Compound, Case, Theory, Remark, "Upper bound of the ALD temperature window, 50–400 °C scan [°C]"
Ru deposition on an Ru(10-11) substrate by thermal ALD with sequential exposures to Ru(C(CH2)3)(CO)3 and O3, "doses: 10 Pa for 2 s then 100 Pa for 10 s, with 5 s purges, tmm: trimethylenemethane", a mean-field microkinetic model on rev-vdW-DF2 (worse than guessing on published processes), "this model missed its lab check; the model has no sink for the precursor's carbon, so any that stays limits growth; no sign that the precursor is stable; saturation is unsure, as dense layers rebuild the surface; rests on which adsorbates are assumed to crowd each other; the precursor may go on decomposing, so the real window may end far lower; the film may be impure", 400
thermal atomic layer deposition of iridium from Ir(cod)Cp and O2 on the Ir(100) surface, "doses: 10 Pa for 2 s then 100 Pa for 10 s, with 5 s purges, cod: 1,5-cyclooctadiene", a mean-field microkinetic model on optB88-vdW//rev-vdW-DF2 (worse than guessing on published processes), "this model missed its lab check; the model has no sink for the precursor's carbon, so any that stays limits growth; no sign that the precursor is stable; near this end, the outcome rests on a by-product's vapour pressure, which is very unsure; near this end, etching may be this functional's error", 375
(EtCp)2Ni/H2O thermal ALD process for Ni on a Ni(111) surface, "doses: 10 Pa for 2 s then 100 Pa for 10 s, with 5 s purges", a mean-field microkinetic model on optB88-vdW//rev-vdW-DF2 (worse than guessing on published processes), "this model missed its lab check; the model has no sink for the precursor's carbon, so any that stays limits growth; no sign that the precursor is stable", 400
"thermal atomic layer deposition of Rh on Rh(111) using Rh(CH2CHCH2)(CO)2 and 1,3-cyclohexadiene", "doses: 10 Pa for 2 s then 100 Pa for 10 s, with 5 s purges, chd: 1,3-cyclohexadiene", a mean-field microkinetic model on optB88-vdW//rev-vdW-DF2 (worse than guessing on published processes), "this model missed its lab check; the model has no sink for the precursor's carbon, so any that stays limits growth; no sign that the precursor is stable", 75